DFT results

GaN, germanium–cadmium defect pair (Ge$_\text{Ga}$–Cd$_\text{Ga}$), charge +1, spin 1/2, about C1 symmetry, nucleus: Ga with 4 N at 1.92 to 1.97 Å, 1.94 Å from the atom with the most spin / HSE06 (remark: the isotropic part lacks core polarization) / isotropic hyperfine parameter a(⁶⁹Ga) -93.7 MHz / ⁶⁹Ga anisotropic hyperfine parameter b (A∥ = a + 2b) 1.38 MHz
zinc-blende GaAs [F-43m], As on Ga's site next to B on Ga's site, charge +1, spin 1/2, about Cs symmetry, nucleus: Ga with 4 As at 2.45 to 2.49 Å, 5.72 Å from the atom with the most spin / DD-PBE0 on HSE06 geometries (remark: the isotropic part lacks core polarization) / isotropic hyperfine parameter a(⁶⁹Ga) 112 MHz / ⁶⁹Ga anisotropic hyperfine parameter b (A∥ = a + 2b) 4.97 MHz
monoclinic Ga$_2$O$_3$, lithium–indium defect pair (Li$_\text{Ga}$–In$_\text{Ga}$), charge -1, spin 1/2, on the Ga site with 4 O at a mean 1.84 Å and the Ga site with 6 O at a mean 2.00 Å, about C1 symmetry, nucleus: Ga with 6 O at 1.84 to 2.12 Å, 4.21 Å from the atom with the most spin / PBEsol on HSE06 geometries (remark: the isotropic part lacks core polarization) / isotropic hyperfine parameter a(⁶⁹Ga) -19.6 MHz / ⁶⁹Ga anisotropic hyperfine parameter b (A∥ = a + 2b) 0.77 MHz
GaP, silicon–nitrogen defect pair (Si$_\text{Ga}$–N$_\text{P}$), charge 0, spin 1/2, about Cs symmetry, nucleus: Ga with 1 N at 2.12 Å and 3 P at 2.39 to 2.41 Å, 3.29 Å from the atom with the most spin / r²SCAN on HSE06 geometries (remark: probably depends on the cell's size; rough, as it's sensitive to the k-mesh; the isotropic part lacks core polarization; in a test radical the isotropic part was over 25% off the all-electron value) / isotropic hyperfine parameter a(⁶⁹Ga) 204 MHz / ⁶⁹Ga anisotropic hyperfine parameter b (A∥ = a + 2b) 7.37 MHz
GaInO$_4$Zn [P2/m, monoclinic], magnesium–lithium defect pair (Mg$_\text{Zn}$–Li$_\text{Zn}$), Ga and Zn ordered in rows, charge 0, spin 1/2, about C1 symmetry, nucleus: Ga with 5 O at 1.87 to 2.11 Å, 1.91 Å from the atom with the most spin / PBEsol on HSE06 geometries (remark: the isotropic part lacks core polarization) / isotropic hyperfine parameter a(⁶⁹Ga) -68.5 MHz / ⁶⁹Ga anisotropic hyperfine parameter b (A∥ = a + 2b) -0.93 MHz
cassiterite (O$_2$Sn), indium–gallium defect pair (In$_\text{Sn}$–Ga$_\text{Sn}$), charge -1, spin 1/2, about Cs symmetry, nucleus: Ga with 6 O at 1.91 to 2.13 Å, part of the defect, 2.13 Å from the atom with the most spin / DD-PBE0 on HSE06 geometries (remark: the isotropic part lacks core polarization) / isotropic hyperfine parameter a(⁶⁹Ga) -35.5 MHz / ⁶⁹Ga anisotropic hyperfine parameter b (A∥ = a + 2b) 0.23 MHz
MgO [Fm-3m], Ga on Mg's site next to Sc on Mg's site, charge -1, spin 1/2, about C2v symmetry, nucleus: Ga with 6 O at 2.19 to 2.44 Å, part of the defect, 2.71 Å from the atom with the most spin / HSE06 (remark: the isotropic part lacks core polarization) / isotropic hyperfine parameter a(⁶⁹Ga) -578 MHz / ⁶⁹Ga anisotropic hyperfine parameter b (A∥ = a + 2b) -9.36 MHz
α-quartz SiO2 [P3221], Ga on Si's site next to interstitial Cu, charge -1, spin 1/2, about C1 symmetry, nucleus: Ga with 4 O at 1.77 to 1.85 Å, part of the defect, 2.82 Å from the atom with the most spin / PBEsol on HSE06 geometries (remark: this charge is never the stable one; the isotropic part lacks core polarization) / isotropic hyperfine parameter a(⁶⁹Ga) 20.5 MHz / ⁶⁹Ga anisotropic hyperfine parameter b (A∥ = a + 2b) 0.28 MHz